{"formula": "ordered Ga0.8Al0.2Sb0.4As0.6", "sg": "Imm2, no. 44", "xc": "HSE", "calculated band gap [eV]": 1.03}